Calculated properties

clean Si(001)-2×1, with its top two layers of Ge, band of the As-H stretch of AsH2 bonded to Ge (2 modes per cell) at the reacting site after the step AsH3(g) → AsH2* + H* (at the two atoms of one dimer (bare Ge and bare Ge)), 2.4 nm² cell; DFT-PBEsol (remark: the product may have lower forms); bond length averaged over the stretching bonds 1.541 Å
amorphous SiO2 with 4.1 OH per nm², band of the O-H stretch of hydrogen-bonded OH bonded to Si (the highest in wavenumber of 3 such; one mode per cell) at the reacting site before the step O-H* + (O)2Hf(NEtMe)2* → (O)3Hf(NEtMe)* + HNEtMe (earlier: Hf(NEtMe)4 binds at O-H and loses NEtMe as HNEtMe, then the grafted group loses NEtMe as HNEtMe to another O-H), 1.5 nm² cell; r2SCAN+rVV10 (remark: one small patch, and a learned potential made the glass); bond length averaged over the stretching bonds 0.970 Å; Cartesian force constant of the bonded pair projected onto the bond axis 46.0 eV/Å²; hydrogen-bonding distance r(H···O) 1.98 Å
NH2/NH-terminated β-Si3N4(0001) (6.0 NH2 nm⁻², 6.0 NH nm⁻²), band of the antisymmetric N-H stretch of NH2 bonded to Si (one mode per cell) at the reacting site after the step N-H* + HfCl4 → N-HfCl3* + HCl, 1.5 nm² cell; r2SCAN+rVV10 (remark: the product may have lower forms); bond length averaged over the stretching bonds 1.008 Å; Cartesian force constant of the bonded pair projected onto the bond axis 43.1 eV/Å²
bare Mo(110), band of the C-H stretch of CH3 bonded to three Mo (the 2nd highest in wavenumber of 3 such; one mode per cell) at the reacting site after the step InMe3 → InMe2* + Me*, 1.1 nm² cell; r2SCAN+rVV10 (remark: the product may have lower forms); bond length averaged over the stretching bonds 1.120 Å; Cartesian force constant of the bonded pair projected onto the bond axis 23.8 eV/Å²